Calculated properties

Crystal & Symmetry & Case & Theory & Result \\
\hline
orthorhombic B1 Cu2 Ga1 Se4 & Ama2 & - & GGA-PBEsol & density of states within about 0.4 eV of the Fermi level 0.110 states/eV per atom \\
TaNi6Cu5 & P2/m & neutral Cu vacancy (next to 3 Cu, 8 Ni and 1 Ta), 24-atom cell & r²SCAN & density of states within about 0.4 eV of the Fermi level 0.708 states/eV per atom \\
hexagonal S3 Sb1 Sc4 & P6_3/mmc & - & r²SCAN & density of states within about 0.4 eV of the Fermi level 0.469 states/eV per atom \\
hexagonal As1 Bi1 Zr2 & P6_3/mmc & - & GGA-PBEsol & density of states within about 0.4 eV of the Fermi level 0.333 states/eV per atom \\
tetragonal Cu1 Hf1 Pt6 & P4/mmm & neutral vacant copper site (Va_Cu), 32-atom supercell & SOGGA & density of states within about 0.4 eV of the Fermi level 0.810 states/eV per atom \\
rhombohedral Cr1 V3 Zr2 & R-3m & hafnium atom occupying a zirconium lattice site (Hf_Zr), site fraction 1/8 & vdW-DF2 & density of states within about 0.4 eV of the Fermi level 1.380 states/eV per atom \\
Ti3Bi & I4/mcm & - & HSE & density of states within about 0.4 eV of the Fermi level 0.710 states/eV per atom \\
cubic Co1 Pt3 & Pm-3m & titanium atom occupying a platinum lattice site (Ti_Pt), site fraction 1/24 & r²SCAN & density of states within about 0.4 eV of the Fermi level 0.735 states/eV per atom; spin polarisation near the Fermi level -25.15 %; largest spin moment on one atom 2.264 μB \\